tetragonal Nb2Fe [I4/mcm]
functional: HSE
softest optical mode frequency at q = 0 (negative if unstable): -34.13 cm-1